First-principles data

We ran r2SCAN+rVV10 on the (1 0 2) face of Sc2TaN3 (scandium tantalum nitride) (Pnma, no. 62) and found that its γ_surf is 2.06 J/m².